Simulation summary

Q: What does r2SCAN ΔSCF on r2SCAN+rVV10 geometries give for a C atom (in CHO2; bonded to H and 2 O) of reacted HCOOH (split into CHO2 (on Si) and H (on O)) on dried amorphous SiO2 surface with strained, exposed Si and a free OH density of 1.4 nm⁻² (surface coverage 0.69 nm⁻²) (remark: its lab check passed, but had no case like this; one small patch, and a learned potential made the glass; the surface is metastable, as it has a lower form; other products may be lower; less sure, as electrons probably drifted into a level that the hole pulls down)?
A: The C 1s binding energy (referenced to the vacuum level of the adsorbate-free surface, calibrated to one measured line) is 295.53 eV.

Q: What does LAK on r2SCAN geometries give for an O atom (bonded to 2 In and 2 Zn; 3.45 Å from the defect) at an O vacancy (charge 0; the missing O was bonded to 1 In, 1 Ga and 2 Zn; nearest metals Zn at 1.8 Å, Ga at 1.9 Å, In at 2.0 Å, Zn at 2.5 Å and Zn at 3.7 Å) in amorphous InGaZnO4 (cooled at 270 K/ps) (remark: such values missed their lab check; a learned potential made the glass; the sign means little, as η is near 1)?
A: The ¹⁷O NMR quadrupolar coupling parameter C_Q is -3.13 MHz.

Task: estimate the LDA on r2SCAN+rVV10 geometries result for a vacancy of O at the 180° domain wall on (010) in polar orthorhombic (Pca21) HfO2 (with the tetragonal pattern reversed and the polar layers in register, which is locally Pbca, charge +2, defect at (0.25, 0.25, 0.25) of the non-polar parent's cell, 4-fold O site, one defect per 53 Å² of wall, wall moving with oxygen crossing the cation plane) (remark: not checked against measurements; uncorrected for its images' field, which can attract the wall).
Answer: ΔE‡ of the domain-wall step through the defect, easier direction 1.215 eV, activation energy of the single wall step that crosses the defect, taken in the harder direction 1.275 eV, E_a for domain-wall motion past the defect (overall, easy direction) 1.339 eV and overall barrier to wall passage through the defect, higher-barrier direction 1.340 eV